When Ba2Mg3Ga2 (C2/m) is calculated with r2SCAN, the main component Vzz of the EFG tensor at Ba is 3.48 ×10²¹ V/m², the (Vxx − Vyy)/Vzz at the Ba site is 0.10, the Ba quadrupolar coupling magnitude is 19.9 MHz, the highest NQR transition frequency for Ba is 9.95 MHz, the main component Vzz of the EFG tensor at Ga is 5.21 ×10²¹ V/m² and the (Vxx − Vyy)/Vzz at the Ga site is 0.11.
When tetragonal intermetallic Mg2NbIn4 (No. 139) is calculated with r2SCAN, the main component Vzz of the EFG tensor at Mg is -1.59 ×10²¹ V/m², the (Vxx − Vyy)/Vzz at the Mg site is 0.56, the Mg quadrupolar coupling magnitude is 7.65 MHz, the highest NQR transition frequency for Mg is 2.18 MHz, the main component Vzz of the EFG tensor at Nb is 1.75 ×10²¹ V/m² and the (Vxx − Vyy)/Vzz at the Nb site is 0.00.
We ran r2SCAN on monoclinic lanthanum bismuth oxide La2Bi4O9 (No. 5) and found that its incompressibility is 78 GPa.
When Pb2(HF2)F3 (Cmcm) is calculated with r²SCAN+rVV10, the mean Pb Bader volume is 24.1 Å^3, the mean H Bader volume is 0.9 Å^3 and the mean F Bader volume is 17.4 Å^3.
We ran r2SCAN on orthorhombic intermetallic CaY3Pt2 (No. 26) and found that its 450 nm reflectance is 37 %, its 550 nm reflectance is 51 %, its 633 nm reflectance is 56 % and its 650 nm reflectance is 55 %.
We ran r²SCAN + spin-orbit coupling on tetragonal GaBiO2S (No. 99) and found that its band gap Eg including spin-orbit coupling (r2SCAN) is 1.73 eV.
We ran r2SCAN on Y3FePt12 (P4/mmm) and found that its mean Y Bader volume is 12.1 Å^3, its mean Fe Bader volume is 9.7 Å^3 and its mean Pt Bader volume is 18.3 Å^3.
We ran r²SCAN+rVV10 on triclinic C8H6ClN3O2S4 (No. 2) and found that its conduction-band effective mass at 2° to the b direction is 1.9 m0 and its electron effective mass in a direction tilted 9 degrees from the a axis is 34 m0.